Simulation summary

amorphous In-Ga-Zn-O (In:Ga:Zn = 5:1:6), Zn atom (neighbours O at 1.88, 1.90 and 1.92 Å; nearest metal Zn at 3.00 Å; 2.13 Å from the defect) at an O vacancy (charge +1; the missing O was bonded to 1 In, 1 Ga and 1 Zn; nearest metals Ga at 1.8 Å, Zn at 2.1 Å, In at 2.4 Å, Zn at 3.3 Å and Zn at 3.8 Å)
functional: HSE06 on r²SCAN geometries
remark: not checked against measurements; a learned potential made the glass; it may ionize in a larger cell; the isotropic part lacks core polarization; this form is never the stable one in HSE06
isotropic ⁶⁷Zn hyperfine coupling: 20.6 MHz
principal ⁶⁷Zn hyperfine value (smallest in size): 17.1 MHz
principal ⁶⁷Zn hyperfine value (middle in size): 17.9 MHz
principal ⁶⁷Zn hyperfine value (largest in size): 26.9 MHz

amorphous gallium zinc oxide with an atomic Ga:Zn ratio of 1:1, Zn atom (neighbours O at 1.95, 1.96, 1.97 and 2.08 Å; nearest metal Ga at 3.09 Å; 4.89 Å from the defect) at an O vacancy (charge +1; the missing O was bonded to 1 Ga and 3 Zn; nearest metals Ga at 1.8 Å, Zn at 2.1 Å, Zn at 2.7 Å, Ga at 2.8 Å and Zn at 3.1 Å)
functional: LAK on r²SCAN geometries
remark: not checked against measurements; a learned potential made the glass; the isotropic part lacks core polarization; this form is never the stable one in HSE06
isotropic ⁶⁷Zn hyperfine coupling: 10.8 MHz
principal ⁶⁷Zn hyperfine value (smallest in size): 9.9 MHz
principal ⁶⁷Zn hyperfine value (middle in size): 10.0 MHz
principal ⁶⁷Zn hyperfine value (largest in size): 12.4 MHz

amorphous In-Ga-Zn oxide (In:Ga:Zn = 1:3:6), Zn atom (neighbours O at 1.87, 1.96 and 1.98 Å; nearest metal Ga at 3.02 Å; 1.94 Å from the defect) with the most spin in its sphere at an O vacancy (charge +1; the missing O was bonded to 1 In, 2 Ga and 1 Zn; nearest metals Ga at 1.7 Å, Zn at 1.9 Å, In at 2.5 Å, Ga at 2.7 Å and Ga at 3.0 Å)
functional: HSE06 on r²SCAN geometries
remark: not checked against measurements; a learned potential made the glass; it may ionize in a larger cell; the isotropic part lacks core polarization; this form is never the stable one in HSE06
isotropic ⁶⁷Zn hyperfine coupling: 237 MHz
principal ⁶⁷Zn hyperfine value (smallest in size): 229 MHz
principal ⁶⁷Zn hyperfine value (middle in size): 230 MHz
principal ⁶⁷Zn hyperfine value (largest in size): 253 MHz

amorphous indium zinc oxide with an atomic In:Zn ratio of 1:2, Zn atom (neighbours O at 1.93, 1.97 and 1.99 Å; nearest metal Zn at 2.85 Å; 1.74 Å from the defect) with the most spin in its sphere at an O vacancy (charge +1; the missing O was bonded to 2 In and 1 Zn; nearest metals Zn at 1.7 Å, In at 2.1 Å, In at 2.1 Å, Zn at 2.9 Å and Zn at 3.2 Å)
functional: r²SCAN
remark: not checked against measurements; a learned potential made the glass; the isotropic part lacks core polarization; this form is never the stable one in HSE06
isotropic ⁶⁷Zn hyperfine coupling: 158 MHz
principal ⁶⁷Zn hyperfine value (smallest in size): 150 MHz
principal ⁶⁷Zn hyperfine value (middle in size): 152 MHz
principal ⁶⁷Zn hyperfine value (largest in size): 173 MHz

amorphous indium zinc oxide with an atomic In:Zn ratio of 1:5, Zn atom (neighbours O at 1.97, 2.00 and 2.11 Å; nearest metal Zn at 2.48 Å; 1.69 Å from the defect) at an O vacancy (charge +1; the missing O was bonded to 1 In and 3 Zn; nearest metals Zn at 1.7 Å, Zn at 2.3 Å, Zn at 2.4 Å, In at 2.6 Å and Zn at 3.3 Å)
functional: LAK on r²SCAN geometries
remark: not checked against measurements; a learned potential made the glass; the isotropic part lacks core polarization; this form is never the stable one in HSE06
isotropic ⁶⁷Zn hyperfine coupling: 259 MHz
principal ⁶⁷Zn hyperfine value (smallest in size): 248 MHz
principal ⁶⁷Zn hyperfine value (middle in size): 255 MHz
principal ⁶⁷Zn hyperfine value (largest in size): 274 MHz

amorphous gallium zinc oxide with an atomic Ga:Zn ratio of 1:5, Zn atom (neighbours O at 1.88, 1.88 and 1.99 Å; nearest metal Zn at 2.76 Å; 2.18 Å from the defect) at an O vacancy (charge +1; the missing O was bonded to 1 Ga and 3 Zn; nearest metals Ga at 1.7 Å, Zn at 1.9 Å, Zn at 2.2 Å, Zn at 2.7 Å and Zn at 3.3 Å)
functional: HSE06 on r²SCAN geometries
remark: not checked against measurements; a learned potential made the glass; the structure isn't a minimum in HSE06; the isotropic part lacks core polarization; this form is never the stable one in HSE06
isotropic ⁶⁷Zn hyperfine coupling: 11.9 MHz
principal ⁶⁷Zn hyperfine value (smallest in size): 8.0 MHz
principal ⁶⁷Zn hyperfine value (middle in size): 11.1 MHz
principal ⁶⁷Zn hyperfine value (largest in size): 16.6 MHz

amorphous gallium zinc oxide with an atomic Ga:Zn ratio of 2:1, Zn atom (neighbours O at 1.93, 1.94 and 2.03 Å; nearest metal Ga at 2.64 Å; 3.05 Å from the defect) at an O vacancy holding one H (charge 0; as H on metal; the missing O was bonded to 2 Ga and 1 Zn; nearest metals Ga at 1.9 Å, Ga at 2.0 Å, Zn at 2.1 Å, Ga at 2.6 Å and Zn at 3.1 Å)
functional: HSE06 on r²SCAN geometries
remark: not checked against measurements; a learned potential made the glass; the isotropic part lacks core polarization; this form is never the stable one in HSE06
isotropic ⁶⁷Zn hyperfine coupling: 184 MHz
principal ⁶⁷Zn hyperfine value (smallest in size): 172 MHz
principal ⁶⁷Zn hyperfine value (middle in size): 176 MHz
principal ⁶⁷Zn hyperfine value (largest in size): 204 MHz

amorphous In-Ga-Zn-O (In:Ga:Zn = 1:1:4), Zn atom (neighbours O at 1.99, 2.01, 2.11, 2.12 and 2.30 Å; nearest metal Zn at 3.00 Å; 3.66 Å from the defect) at interstitial H (charge 0; as H on metal; nearest metals Zn at 1.7 Å, Zn at 1.8 Å, Ga at 3.1 Å, Ga at 3.2 Å and Zn at 3.7 Å)
functional: LAK on r²SCAN geometries
remark: a learned potential made the glass; the structure isn't a minimum in HSE06; the isotropic part lacks core polarization; this form is never the stable one in HSE06
isotropic ⁶⁷Zn hyperfine coupling: -6.6 MHz
principal ⁶⁷Zn hyperfine value (smallest in size): -5.2 MHz
principal ⁶⁷Zn hyperfine value (middle in size): -6.8 MHz
principal ⁶⁷Zn hyperfine value (largest in size): -7.7 MHz

amorphous gallium zinc oxide with an atomic Ga:Zn ratio of 5:1, Zn atom (neighbours O at 1.89, 1.90 and 1.92 Å; H at 1.64 and 1.96 Å; nearest metal Zn at 2.90 Å; 1.64 Å from the defect) at an O vacancy holding two H (charge +1; as two H on metals; the missing O was bonded to 2 Ga and 2 Zn; nearest metals Ga at 2.0 Å, Zn at 2.0 Å, Zn at 2.3 Å, Ga at 2.4 Å and Ga at 3.3 Å)
functional: HSE06 on r²SCAN geometries
remark: a learned potential made the glass; the isotropic part lacks core polarization; this form is never the stable one in HSE06
isotropic ⁶⁷Zn hyperfine coupling: -77.0 MHz
principal ⁶⁷Zn hyperfine value (smallest in size): -55.0 MHz
principal ⁶⁷Zn hyperfine value (middle in size): -76.0 MHz
principal ⁶⁷Zn hyperfine value (largest in size): -100 MHz

low-density amorphous InGaZnO4 (5.24 g/cm³), Zn atom (neighbours O at 1.87, 1.91 and 1.99 Å; H at 1.74 Å; nearest metal Ga at 2.84 Å; 1.74 Å from the defect) at interstitial H (charge 0; as H on metal; nearest metals Zn at 1.7 Å, Zn at 1.8 Å, In at 3.0 Å, Zn at 3.1 Å and Ga at 3.5 Å)
functional: r²SCAN
remark: a learned potential made the glass; the structure isn't a minimum in HSE06; the isotropic part lacks core polarization; this form is never the stable one in HSE06
isotropic ⁶⁷Zn hyperfine coupling: -17.8 MHz
principal ⁶⁷Zn hyperfine value (smallest in size): 6.1 MHz
principal ⁶⁷Zn hyperfine value (middle in size): -25.4 MHz
principal ⁶⁷Zn hyperfine value (largest in size): -34.2 MHz

amorphous In-Ga-Zn-O (In:Ga:Zn = 5:1:3), Zn atom (neighbours O at 1.91, 1.96 and 1.96 Å; nearest metal Ga at 2.84 Å; 1.73 Å from the defect) at an O vacancy (charge +1; the missing O was bonded to 1 In, 1 Ga and 1 Zn; nearest metals Ga at 1.6 Å, Zn at 1.7 Å, In at 2.3 Å, Zn at 3.4 Å and In at 3.5 Å)
functional: HSE06 on r²SCAN geometries
remark: not checked against measurements; a learned potential made the glass; it may ionize in a larger cell; the isotropic part lacks core polarization; this form is never the stable one in HSE06
isotropic ⁶⁷Zn hyperfine coupling: 126 MHz
principal ⁶⁷Zn hyperfine value (smallest in size): 116 MHz
principal ⁶⁷Zn hyperfine value (middle in size): 120 MHz
principal ⁶⁷Zn hyperfine value (largest in size): 144 MHz

amorphous In-Zn oxide (In:Zn = 1:1), Zn atom (neighbours O at 1.84, 1.89 and 2.01 Å; nearest metal Zn at 2.82 Å; 2.4 Å from the defect) at an O vacancy (charge +1; the missing O was bonded to 1 In and 3 Zn; nearest metals In at 1.7 Å, Zn at 2.2 Å, Zn at 2.4 Å, Zn at 2.9 Å and Zn at 3.3 Å)
functional: LAK on r²SCAN geometries
remark: not checked against measurements; a learned potential made the glass; it may ionize in a larger cell; the isotropic part lacks core polarization; this form is never the stable one in HSE06
isotropic ⁶⁷Zn hyperfine coupling: 1.8 MHz
principal ⁶⁷Zn hyperfine value (smallest in size): -0.2 MHz
principal ⁶⁷Zn hyperfine value (middle in size): -5.3 MHz
principal ⁶⁷Zn hyperfine value (largest in size): 11.0 MHz

amorphous gallium zinc oxide with an atomic Ga:Zn ratio of 1:2, Zn atom (neighbours O at 1.94, 1.96, 1.98, 2.11 and 2.44 Å; nearest metal Zn at 2.69 Å; 4.85 Å from the defect) at an O vacancy (charge +1; the missing O was bonded to 1 Ga and 2 Zn; nearest metals Zn at 1.4 Å, Ga at 1.8 Å, Zn at 3.0 Å, Zn at 3.3 Å and Ga at 3.4 Å)
functional: LAK on r²SCAN geometries
remark: not checked against measurements; a learned potential made the glass; the isotropic part lacks core polarization; this form is never the stable one in HSE06
isotropic ⁶⁷Zn hyperfine coupling: 13.1 MHz
principal ⁶⁷Zn hyperfine value (smallest in size): 12.1 MHz
principal ⁶⁷Zn hyperfine value (middle in size): 12.4 MHz
principal ⁶⁷Zn hyperfine value (largest in size): 14.8 MHz

amorphous indium zinc oxide with an atomic In:Zn ratio of 1:3, Zn atom (neighbours O at 1.94, 1.96 and 1.98 Å; nearest metal Zn at 2.93 Å; 1.8 Å from the defect) with the most spin in its sphere at an O vacancy (charge +1; the missing O was bonded to 1 In and 3 Zn; nearest metals Zn at 1.8 Å, Zn at 2.0 Å, Zn at 2.4 Å, In at 2.6 Å and Zn at 3.1 Å)
functional: LAK on r²SCAN geometries
remark: not checked against measurements; a learned potential made the glass; it may ionize in a larger cell; the isotropic part lacks core polarization; this form is never the stable one in HSE06
isotropic ⁶⁷Zn hyperfine coupling: 192 MHz
principal ⁶⁷Zn hyperfine value (smallest in size): 183 MHz
principal ⁶⁷Zn hyperfine value (middle in size): 185 MHz
principal ⁶⁷Zn hyperfine value (largest in size): 208 MHz

amorphous In-Ga-Zn-O (In:Ga:Zn = 1:3:2), Zn atom (neighbours O at 1.88, 1.92 and 2.03 Å; nearest metal Ga at 2.85 Å; 2.11 Å from the defect) at an O vacancy (charge +1; the missing O was bonded to 2 In and 2 Zn; nearest metals In at 2.0 Å, Zn at 2.1 Å, Zn at 2.3 Å, In at 2.8 Å and Zn at 3.2 Å)
functional: HSE06 on r²SCAN geometries
remark: not checked against measurements; a learned potential made the glass; the isotropic part lacks core polarization; this form is never the stable one in HSE06
isotropic ⁶⁷Zn hyperfine coupling: 50.2 MHz
principal ⁶⁷Zn hyperfine value (smallest in size): 45.4 MHz
principal ⁶⁷Zn hyperfine value (middle in size): 47.7 MHz
principal ⁶⁷Zn hyperfine value (largest in size): 57.4 MHz

amorphous In-Ga-Zn oxide (In:Ga:Zn = 1:1:2), Zn atom (neighbours O at 1.98, 1.98, 2.00 and 2.27 Å; nearest metal Ga at 2.83 Å; 2.04 Å from the defect) at an O vacancy (charge +1; the missing O was bonded to 1 In and 2 Zn; nearest metals Zn at 2.0 Å, Zn at 2.3 Å, In at 2.3 Å, Ga at 3.3 Å and Ga at 3.5 Å)
functional: r²SCAN
remark: not checked against measurements; a learned potential made the glass; it may ionize in a larger cell; the isotropic part lacks core polarization; this form is never the stable one in HSE06
isotropic ⁶⁷Zn hyperfine coupling: 65.5 MHz
principal ⁶⁷Zn hyperfine value (smallest in size): 63.8 MHz
principal ⁶⁷Zn hyperfine value (middle in size): 64.7 MHz
principal ⁶⁷Zn hyperfine value (largest in size): 68.0 MHz